Computed values

| Compound | Symmetry | System | Method | Remark | Result |
|---|---|---|---|---|---|
| Si: the Si(001) surface with 2 Cl and 1 Si added, structure 3c8265 | - | - | DFT (r2SCAN) | - | E_rel (start = 0) -0.88 eV |
| LaThN₂ | P6₃/mmc | - | DFT (r2SCAN) | - | max. atomic moment 0.13 Bohr magnetons; magnetization 0.09 T; magnitude of the spin polarization at the Fermi level 16 % |
| La on 3-plane AlP on Si(110) | - | - | DFT (PBEsol) | - | log₁₀ D(E_midgap) 13.76 per eV and cm²; work of separation W_sep 2.19 J m-2 |
| Li₄Pt₃ | P6/mmm | - | DFT (PBE) | - | net spin moment 0.00 μB/atom |
| IrB₃S₃ (111) surface | Cmc2₁ | - | DFT (r2SCAN) | may be polar | specific surface energy 1.04 J m-2 |
| CaCoSi | P4/nmm | - | r2SCAN+rVV10 | - | max. atomic moment 0.86 Bohr magnetons; magnetization 0.00 T; magnitude of the spin polarization at the Fermi level 0.0 %; energy of the lowest non-ferromagnetic order relative to the ferromagnetic state -26 meV per magnetic atom |
| rock-salt ScN | Fm-3m | (100) surface | DFT (PBE) | - | WF 3.52 eV |
| LaYAc₂O₆ | P2₁/c | - | DFT (r2SCAN) | - | net spin moment 0.00 μB/atom |